Simulation summary

Task: estimate the GGA-PBEsol result for the Mn-Fe-Al compound MnFeAl2 in P4/mmm (under uniaxial strain of -0.5% in the [100] direction).
Answer: unit-cell parameter c 5.946 Å, crystal density 5.650 g/cm³, average nearest-neighbor distance ⟨dNN⟩ 2.476 Å, shortest bond length from Mn to its first coordination sphere 2.570 Å, longest Mn–neighbour distance in the first coordination sphere 2.973 Å and mean transverse normal strain 0.159 %

Q: What does GGA-PBEsol give for the barium iron vanadium oxide Ba2FeVO6 in Pmm2 (-3% (100) biaxial strain)?
A: The DOS within ~0.2 eV of EF is 0.267 states/eV per atom, the degree of spin polarisation around EF is -30.03 %, the largest local magnetic moment (spin contribution) is 2.828 μB and the average in-plane stress (tensile positive) is -5.061 GPa.